At the r2SCAN+rVV10 level, the etch step (*Ge)2GeBr2 + HBr(g) → (*Ge)GeBr3 + *GeH (HBr breaking the Ge-Ge back bond; once the site has reacted with 1 HBr) on H-Ge(111) surface with each top Ge atom singly terminated (1.25 nm² surface cell) shows a change in zero-point energy from the adsorbed reactant to the transition state of -0.08 eV, a ZPE correction to the transition-state energy relative to the separated reactants of -0.05 eV, a zero-point energy correction to the adsorption energy prior to reaction of 0.03 eV and a ΔZPE of reaction, from isolated reactants to product of 0.05 eV. According to r2SCAN+rVV10, the reaction O-Si(SiCl3)Cl2* + H2 → O-SiH(SiCl3)Cl* + HCl (co-reactant's ligand exchange; following O-H* + Si2Cl6 → O-Si(SiCl3)Cl2* + HCl; the grafted Si is bonded to one O of the surface; SiCl3 = trichlorosilyl) on (101) face of α-cristobalite (SiO₂) bearing 4.9 single silanols (≡Si–OH) per square nanometre (1.63 nm² supercell) has a ZPE(TS) − ZPE(adsorbed reactants) of 0.06 eV, a zero-point energy correction to the transition-state energy relative to the separated reactants of 0.12 eV, a ZPE correction to the pre-reaction adsorption energy of 0.06 eV and a ZPE contribution to ΔE_rxn (separated products relative to separated reactants) of 0.10 eV. At the r2SCAN+rVV10 level, the etch step (*GeH)(*Si)2Si(OH) + H2O(g) + H2O(g) → (*GeH)(*Si)Si(OH)2 + *SiH + H2O(g) (H2O breaking the Si-Si back bond, with a second H2O as the proton's relay) on Si₀.₅Ge₀.₅(100) fully covered by OH–Si–Ge–H dimers, with the adsorbates on alternating sides of the row (reacting Si initially bonded to O (1.66 Å), Si (2.35 Å), Si (2.36 Å) and Ge (2.47 Å), breaking the 2.36 Å bond, cell area 1.22 nm²) (remark: one random arrangement of the alloy) shows a change in zero-point energy from the adsorbed reactant to the transition state of -0.10 eV, a ZPE correction to the transition-state energy relative to the separated reactants of 0.09 eV, a ΔZPE for co-adsorption of both molecules prior to reaction of 0.20 eV and a ΔE_ZPE (separated reactants → separated products) of 0.04 eV. At the r2SCAN+rVV10 level, the reaction O-H* + Si3H8 → O-SiH2(SiH3)* + SiH4 (first ligand exchange) on α-Al₂O₃(0001) hydroxylated to 15.3 bridging OH/nm² (1.37 nm² supercell) shows a ZPE(TS) − ZPE(adsorbed reactants) of -0.08 eV, a zero-point energy correction to the transition-state energy relative to the separated reactants of -0.04 eV, a ZPE correction to the pre-reaction adsorption energy of 0.04 eV and a ZPE contribution to ΔE_rxn (separated products relative to separated reactants) of -0.09 eV. At the r2SCAN+rVV10 level, the etch step (*Si)(*SiH)2Si• + IF5(g) → (*Si)(*SiH)2SiF + IF4(g) (the dangling bond taking F from IF5) on Si(110), with one H on each top Si atom (1.25 nm² cell) shows a change in zero-point energy from the adsorbed reactant to the transition state of -0.05 eV, a ZPE correction to the transition-state energy relative to the separated reactants of -0.06 eV, a zero-point energy correction to the adsorption energy prior to reaction of -0.01 eV and a ΔE_ZPE (separated reactants → separated products) of -0.04 eV.